DFT results

According to DFT-r2SCAN, silicon (Si) (No. 227) (isotropic in-plane tensile strain, (110) orientation, out-of-plane lattice spacing optimized) has a Si–Si bond length (most elongated bond, biaxial strain ε = 22%) of 2.898 Å.
According to B3LYP-D4/C-PCM with no outer waters, the water-solvated [Co(C<sub>2</sub>H<sub>2</sub>O<sub>2</sub>S)(H<sub>2</sub>O)<sub>4</sub>] complex (octahedral, quartet, ligand bound by 1 carboxyl O and 1 thiol S; ligand, in any protonation state: thioglycolate) has a bond length r(Co–O) to the ligand's carboxyl group of 2.087 Å, a bond length from Co to the ligand's thiol S of 2.323 Å, a shortest Co–OH2 bond length of 2.187 Å and a maximum Co–O(water) bond length of 2.234 Å.
According to ωB97M-V//ωB97X-D3(BJ), the gas-phase dissociative electron attachment e⁻ + MoO2FCl → MoO2F + Cl⁻ (remark: not checked against measurements) has a thermodynamic threshold energy at 0 K of 0.57 eV.
At the r²SCAN+rVV10 level, HfCl<sub>4</sub> on the (111) face of fluorinated bixbyite Y<sub>2</sub>O<sub>3</sub> with 3.1 bridging F/nm² (intact molecule, surface coverage 0.52 nm^-2) (remark: partly dissociated, with a bond stretched by over 18%) shows a d<sub>min</sub>(Cl_ads-Y_surf) of 2.77 Å, a d<sub>min</sub>(Hf_ads-O_surf) of 2.04 Å and a largest change in d(Hf–Cl) from the free to the adsorbed molecule of 0.483 Å.
According to PBEsol (partly with r²SCAN force constants) + T-matrix and Boltzmann transport, a Ba-on-Al substitution (Ba<sub>Al</sub>) in α-alumina (defect charge -1, Ba in a relaxed off-site position, scattering by free carriers excluded, 1e20 defects per cm³, mean over crystal directions) (remark: the same calculation in r2SCAN missed its lab check on dopants that give free carriers; the defect's scattering is probably a little low) has a LTC at room temperature with the defect modelled solely by changes in interatomic force constants of 29.7 W/mK.
According to PBE0-D3(BJ)//ωB97X-D3(BJ), the gas-phase dissociation Ga(vinyl) → Ga + C2H3 (remark: not checked against measurements) has a ΔE<sub>diss</sub>(0 K) of 2.96 eV.
According to r²SCAN on r²SCAN+rVV10 geometries, the reaction Hf-N + H2O → Hf-OH + H-N of one molecule with one Hf-N bond in amorphous Hf2Si2O5N2 (at one 2.17 Å bond picked as typical, with the attacked Hf bonded to 3 N and 5 O, and the leaving N to 1 Si and 3 Hf at angles of 90°, 109° and 125° to the bond) (remark: not checked against measurements; a learned potential made the glass; other bonds change too; the search is unsure in glasses with a metal) has an encounter complex energy relative to the infinitely separated molecule and glass of -0.03 eV.
According to LAK on r²SCAN geometries, an In atom (bonded to 6 O; 3.95 Å from the defect) at an O vacancy (charge 0; the missing O was bonded to 3 In and 1 Zn; nearest metals Zn at 1.6 Å, In at 2.0 Å, In at 2.2 Å, In at 2.4 Å and In at 3.6 Å) in amorphous In-Ga-Zn oxide (In:Ga:Zn = 5:1:3) (remark: such values missed their lab check, which had only other elements; a learned potential made the glass; it may ionize in a larger cell) has a ¹¹⁵In NMR quadrupolar coupling parameter C_Q of 198 MHz.
According to LAK on r²SCAN geometries, a Ga atom (bonded to 5 O; 3.37 Å from the defect) at interstitial H (charge -1; as a hydroxyl; nearest metals Ga at 2.4 Å, Ga at 2.4 Å, Zn at 2.9 Å, Ga at 2.9 Å and Ga at 3.3 Å) in amorphous oxide of Ga and Zn in the atomic ratio 5:1 (remark: such values missed their lab check; a learned potential made the glass; metals trap two of the electrons, and in HSE06 such forms are almost never as stable as charge +1; the sign means little, as η is near 1) has a NQCC C_Q for Ga-71 of 21.8 MHz.
According to rev-vdW-DF2 on r²SCAN+rVV10 geometries, one H2O molecule in compacted amorphous SiO<sub>2</sub> (diffusion bottleneck of a single cell, in an Si10O10 ring, centered 2.01 Å from the closest atom of the guest-free glass, closest contact d(H–O) = 1.87 Å) (remark: not checked against measurements; the glass is a bond-switching model; a lower path may be missing) has a permeation barrier (highest point on the lowest-barrier path through the glass, relative to the free gas) of 0.87 eV and an E<sub>a</sub> for diffusion (highest transition state on the easiest route through the glass vs. the most stable site) of 1.36 eV.
According to rev-vdW-DF2, the reaction Rh(hfac)(CO)* → Rh(hfac)* + CO* on Rh(111) (hfac: hexafluoroacetylacetonate) has a stretched Rh-O bond length in the TS geometry (bond breaking) of 2.78 Å, a rigid-slab imaginary frequency at the first-order saddle point, given as a positive number of 80 cm^-1, a net charge on the adsorbate at the saddle point (Bader partitioning) of -0.77 e and a ΔE<sub>ZPE</sub>‡ for the forward reaction of -0.04 eV.
At the B2GP-PLYP-D3(BJ)//ωB97X-D3(BJ) level, gaseous HfF4(CO) (name: carbonyltetrafluorohafnium) (remark: not checked against measurements) shows a vertical ionization energy of 14.10 eV, an adiabatic electron affinity E<sub>ea</sub> of 1.11 eV and an anion vertical detachment energy of 2.38 eV.
At the ωB97X-D3(BJ) level, the gas-phase silylation reaction RhCl(CO)<sub>2</sub> + SiH<sub>2</sub>Cl<sub>2</sub> → Rh(SiHCl<sub>2</sub>)(CO)<sub>2</sub> + HCl shows a ΔS<sub>r</sub>(T = 298 K, P = 1 bar) of -20.9 J/(mol K) and a zero-point energy difference (products minus reactants) of -6.5 kJ mol⁻¹.
According to DFT-r2SCAN, a Zn atom (bonded to 4 O; 2.62 Å from the defect) at interstitial H (charge -1; as a hydroxyl; nearest metals Ga at 2.4 Å, In at 2.4 Å, Zn at 2.6 Å, In at 2.8 Å and In at 3.1 Å) in amorphous In-Ga-Zn oxide (In:Ga:Zn = 10:1:1) (remark: not checked against measurements; a learned potential made the glass; metals trap two of the electrons, and in HSE06 such forms are almost never as stable as charge +1; includes a lasting rearrangement of the glass; without the cell's charged background, about 0.2 eV higher per unit of positive charge; with the core hole its sign may differ) has an initial-state Zn 1s core-level binding energy shift relative to the Zn average in the defect-free film of 0.26 eV and a Zn 1s binding energy shift in the initial-state approximation, relative to the same atom without the defect of 0.23 eV.
At the ωB97M-V/SMD//B3LYP-D4 with no outer waters level, the aqueous conversion of [Zr(NO3)(OH)3(H2O)2] (distorted octahedral, singlet, ligand bound by 1 O) to [Zr(NO3)(OH)3(H2O)3] (capped octahedral, singlet, ligand bound by 1 O) (balanced by liquid water; ligand, in any protonation state: nitrate) (remark: not checked against measurements) shows a standard Gibbs free energy change at 25 °C of 22.0 kJ mol⁻¹.
At the r²SCAN + Kubo-Greenwood on PBEsol geometries level, randomly placed interstitial H atoms in NiSi (Pnma) (12.0 per 100 lattice sites, atoms at rest, averaged over directions) (remark: not checked against measurements; over 15% unsure, as the sampled cells differ; the extrapolation to zero broadening is over 20% unsure) shows a residual electrical resistivity of 8.8 μΩ·cm and a ratio of residual resistivity ρ<sub>0</sub> to defect content of 0.73 μΩ cm per % of sites.
According to CCSD(T)//ωB97X-D3(BJ), the gas-phase dissociative electron attachment e⁻ + CF2=CFCH=CH2 → CH2CCFCF2⁻ + H (parent molecule: 1,1,2-trifluoro-1,3-butadiene) (remark: not checked against measurements) has a thermodynamic threshold energy at 0 K of 3.03 eV.
At the HSE06-D3//r²SCAN+rVV10 level, SiCl<sub>4</sub> on pristine rutile-type TiO<sub>2</sub>(110) (intact molecule, surface coverage 0.87 nm^-2) (remark: not checked against measurements; depends on the slab's thickness; at best metastable, as a reacted form is lower in r2SCAN+rVV10) shows a binding energy to the surface (negative if bound) of -0.93 eV.
At the DFT-r2SCAN level, an O atom (bonded to 4 Zn; to 1 In and 3 Zn without the defect; 3.98 Å from the defect) at an O vacancy holding one H (charge +1; as H on metal; the missing O was bonded to 1 In and 2 Zn; nearest metals Zn at 2.0 Å, Zn at 2.2 Å, In at 2.5 Å, Zn at 3.0 Å and In at 3.1 Å) in non-crystalline In–Ga–Zn oxide with [In]:[Ga]:[Zn] = 2:1:3 (remark: not checked against measurements; a learned potential made the glass; without the cell's charged background, about 0.2 eV higher per unit of positive charge; with the core hole its sign may differ) shows an initial-state O 1s core-level binding energy shift relative to the O average in the defect-free film of -0.37 eV and an O 1s binding energy shift in the initial-state approximation, relative to the same atom without the defect of 0.36 eV.
According to HSE06-D3(BJ)//r²SCAN+rVV10, the reaction SiH3CH3(g) → SiH2CH3* + H* (dissociative adsorption; SiH2CH3 goes to the Ge atom and H to the Si atom) at two bonded surface atoms (bare Si and bare Ge) on otherwise H-terminated Si(110) (1.25 nm² supercell) (remark: not checked against measurements) has an adsorption energy prior to reaction, negative for binding of -0.63 eV and a reaction energy from separated reactants to product of -2.23 eV.
At the DFT (LDA) level, polar orthorhombic (Pca21) ZrO2 with Ti on 6.25% of the cation sites ((001) film at +3% biaxial strain, one quasi-random Zr30Ti2O64 cell, single domain, axis 1 the long one and 3 along the polarization as counted from fluorite) (remark: not checked against measurements) shows a piezoelectric tensor element e33 of -2.54 C/m2, a piezoelectric tensor element e31 of -3.39 C/m2, a piezoelectric tensor element e32 of -2.38 C/m2, a piezoelectric tensor element e15 of -0.68 C/m2 and a piezoelectric tensor element e24 of 0.61 C/m2.
According to RPBE//r²SCAN+rVV10, the etch step *WO2 + *F → WO2F(g) (the W is an adatom, and takes F from the terrace) on W(110) with its terrace covered by 3.5 F per nm² (1.13 nm² supercell) (remark: not checked against measurements; a higher saddle may lie on the way) has an activation energy of 0.99 eV and an E<sub>a</sub>,rev (from the adsorbed products) of 1.26 eV.
According to r²SCAN ΔSCF on r²SCAN+rVV10 geometries, a surface Hf atom (bonded to 6 O, and to O of the adsorbate; 1.6 Å below the adsorbate-free surface's top heavy atom) beside the adsorbed product of the step O-H* + Hf(MeCp)2Me(OMe) → O-Hf(MeCp)Me(OMe)* + MeCpH on hydroxylated (-111) surface of monoclinic HfO<sub>2</sub> with 2.3 terminal and 2.3 bridging OH groups per nm² (areal coverage of 0.76 per square nanometer) (remark: its lab check passed, but had no case like this; the product may have lower forms; less sure for a transition metal in a compound) has a Hf 4f7/2 BE shift from the substrate signal of 0.15 eV, a Hf 4f7/2 initial-state shift vs. the substrate line of 0.06 eV and a final-state contribution to the Hf 4f7/2 core-level shift relative to the substrate peak of 0.09 eV.
At the PBE0-D3(BJ)//ωB97X-D3(BJ) level, the polar dissociation of an isolated TaF<sub>4</sub>(NH<sub>2</sub>) molecule to TaF<sub>3</sub>(NH<sub>2</sub>)⁺ and F⁻ by electron impact (remark: not checked against measurements) shows a thermodynamic threshold energy at 0 K of 9.63 eV.
According to HSE06 on r²SCAN+rVV10 geometries, non-polar orthorhombic (Pbcn) HfO2 with Al on 6.25% of the cation sites, compensating vacancies on 1.56% of the O sites and uncompensated vacancies on 1.56% of the O sites (fully relaxed, single Hf<sub>30</sub>Al<sub>2</sub>O<sub>62</sub> SQS) (remark: not checked against measurements) has an E<sub>HOMO</sub> − E<sub>HOMO</sub>(polar Pca2_1 phase), anion-aligned of -0.24 eV and a CBM position referenced to the CBM of the polar Pca21 phase, using anion alignment of -0.12 eV.
According to r²SCAN+rVV10//rev-vdW-DF2, the reaction Ti(CH3CH(CH3)O)* + H* → Ti* + CH3CH(CH3)OH* on N/Ti-terminated TiN(100) (remark: the same calculation in rev-vdW-DF2 missed its lab check; the saddle is only one stage's, and another may be higher; DFT didn't follow the whole path; the top lies below the separated reactants or products) has an activation barrier from reactants adsorbed at infinite separation of 1.90 eV.
At the rev-vdW-DF2 level, Cl substitutional at the Se site of freestanding single-layer InSe (remark: depends on the cell's size; not checked against measurements) shows a zero-charge defect formation energy, reservoirs Cl<sub>2</sub> gas and elemental solid Se of 0.03 eV.
At the optB88-vdW//rev-vdW-DF2 level, the surface reaction CH<sub>2</sub>C(C)O(ads) + O(ads) → CHC(C)O(ads) + OH(ads) on Mo(110) (remark: not checked against measurements) shows a surface reaction energy ΔE, each adsorbate in its own cell of 1.31 eV.
According to r²SCAN + Landauer transport, P at the Σ11 (113) symmetric tilt boundary about [1-10] in fcc Ir (substituted for Ir, areal solute concentration 8.16 atoms/nm²) (remark: this method missed its lab check on pure metals' clean boundaries; the solute changed the boundary's structure; may not be converged) has a change in specific resistance relative to the clean grain boundary of 0.374 fΩ m², a specific resistance of 0.658 fΩ m², a 1 − T̄ (T̄ = mean electron transmission probability) of 57.3 % and a ballistic Landauer conductance per unit area of 0.8709 ×10¹⁵ S/m².
At the harmonic transition-state theory on rev-vdW-DF2 level, the reaction CHC(O)O* → CO2* + CH* on Cu(111) (remark: this method missed its lab check on barriers) shows a log10 k<sub>fwd</sub> (s⁻¹) at 200 °C of 5.8, a log10 k<sub>fwd</sub> (s⁻¹) at 300 °C of 7.2, a log10 k<sub>fwd</sub> (s⁻¹) at 400 °C of 8.2 and a log10 of the reverse rate coefficient in s⁻¹ per surface site at 300 °C, for unit coverages of the reacting species of 5.2.
According to B3LYP-D4/C-PCM, the third transition state in the aqueous cleavage of the Si-N bond of Si(OSiH3)3-NHSiH3 (a cluster model of silicon oxynitride) by HF2⁻ (3 further explicit waters, etchant at 1 mol/L, associative path; at this point: Si-N breaks) has a silicon–nitrogen separation along the bond to the leaving group of 2.440 Å and an absolute value of the imaginary frequency of 173 cm^-1.
According to optB88-vdW//rev-vdW-DF2, the bond scission of adsorbed SiFN(CH<sub>3</sub>)<sub>2</sub> that gives N(CH<sub>3</sub>)<sub>2</sub>* and SiF* on Si-terminated C54-type TiSi<sub>2</sub>(111) (remark: not checked against measurements) has a surface reaction energy ΔE, each adsorbate in its own cell of 0.25 eV.